Calculated properties

AlN, Al$_{N}$, spin state with total moment 2 μB for defect charge 0 and 1 μB for defect charge -1
functional: DFT-r2SCAN
remark: such values missed their lab check
emission bandwidth at 0 K for electron capture by a center of charge 0: 0.47 eV
photoluminescence linewidth at 0 K for recombination of a valence-band hole with the defect in charge state -1: 0.48 eV

m-HfO$_{2}$, H$_{i}$-O$_{i}$ pair, spin state with total moment 1 μB for defect charge -2 and 0 μB for defect charge -3, metastable form of the defect at charge -2
functional: DFT-r2SCAN
remark: one charge is never the lowest (negative U); the pair isn't bound at some charges; the host also self-traps holes; such values missed their lab check
photoluminescence linewidth at 0 K for recombination of a valence-band hole with the defect in charge state -3: 0.48 eV

4H-SiC in P6$_{3}$mc, no. 186, B$_{C}$-V$_{Si}$ pair, h site of Si, k site of C, net magnetization 1 μB in the 0 charge state and 2 μB in the -1 charge state, 0 charge state in a metastable structure
functional: DD-r2SCAN
remark: the same atoms are lower as another defect; may be a broken-symmetry spin state; such values missed their lab check
emission bandwidth at 0 K for electron capture by a center of charge 0: 0.32 eV
photoluminescence linewidth at 0 K for recombination of a valence-band hole with the defect in charge state -1: 0.32 eV

α-quartz GeO2 in P3121, S on O's site, net spin 0 μB at charge +2 and 1 μB at charge +1, in a metastable form at charge +1
functional: DD-r2SCAN
remark: it has rearranged away from the named sites; the same atoms are lower as another defect; such values missed their lab check
emission bandwidth at 0 K for electron capture by a center of charge +2: 0.47 eV
photoluminescence linewidth at 0 K for recombination of a valence-band hole with the defect in charge state +1: 0.47 eV

C in Fd$\bar{3}$m, no. 227, substitutional vanadium impurity, spin state with total moment 0 μB for defect charge +1 and 1 μB for defect charge 0
functional: DD-r2SCAN
remark: such values missed their lab check
emission bandwidth at 0 K for electron capture by a center of charge +1: 0.19 eV